Computed values

Compound & Case & Theory & Remark & Result \\
\hline
amorphous SiO2 with 4.1 OH per nm² & reaction O-H* + Ru(cymene)(chd) → O-Ru(chd)(cymene·H)* (Ru(cymene)(chd) = (1,3-cyclohexadiene)(p-cymene)ruthenium) at a full inhibitor layer of bis(dimethylamino)dimethylsilane (bound by SiMe2(NMe2)2 + H* → SiC4H12N* + C2H7N; 2.1 per nm²), 1.45 nm² cell & ωB97M-V//r²SCAN+rVV10 & not checked against measurements; one patch of a glass that a learned potential made; the slab has a lower form & E(adsorbed products) − E(separated reactants) 0.70 eV \\
fully OH-capped Si(111) (1:1 ratio of OH to top-layer Si) & etch step (*Si)3Si(OH) + HCl(g) → (*Si)3SiCl + H2O(g) (HCl replacing OH), 1.15 nm² surface cell & HSE06-D3(BJ)//r²SCAN+rVV10 with a ωB97M-V cluster correction & not checked against measurements & reaction energy from separated reactants to separated products -0.22 eV; E(adsorbed products) − E(separated reactants) -0.40 eV; energy required to desorb the volatile reaction product 0.18 eV \\
amorphous hydrogenated silicon carbide (a-SiC:H) containing 42 at.% hydrogen (Si$_{40}$C$_{44}$H$_{60}$ model) & reaction Si-H + H2O → Si-OH + H2 of one molecule with one Si-H bond, single site chosen for low product energy, bond length: 1.49 Å, attacked Si coordination: 1 H + 3 C, leaving H coordination: 1 Si & PBE0-D3(BJ) on r²SCAN+rVV10 geometries & the same calculation in r2SCAN+rVV10 missed its lab check on reaction energies; the glass is a bond-switching model & ΔE$_r$ (free gas + empty glass → reacted glass + free gaseous byproduct, < 0 if favorable) -0.90 eV \\
*Al(CH$_3$)F$_2$ → *AlF$_2$ + *CH$_3$ on the Al-terminated (110) facet of Al$_3$Ti & - & RPBE//rev-vdW-DF2 & this method puts whole depositions too far uphill & reaction energy with each species adsorbed separately 0.49 eV \\